Computed values

Calculations on tetragonal ordered Sn0.5Ge0.5 in I-4m2 (under 6 GPa pressure) with DFT (PBEsol) yield a volume of 20.9 Å³/atom.